Calculated properties

CeCuAl (P-62m) by DFT (PBEsol) => computed band gap 0.0 eV